Computed values

Within DFT (PBEsol), Na2LiSc3N3Cl3 in Cm is found to have a heat of formation of -1.6 eV/atom.
Within DFT (PBE), Mg6SSe2Te3 in Cm is found to have a heat of formation of -1.1 eV/atom.
Within AM05, β-TaNO (remark: doubtful: it includes the strain energy of another functional's geometry) is found to have a heat of formation of -2.1 eV/atom.
Within WC, Al2In2GaAs2Sb3 in Pm (remark: doubtful: it includes the strain energy of another functional's geometry) is found to have a heat of formation of -0.2 eV/atom.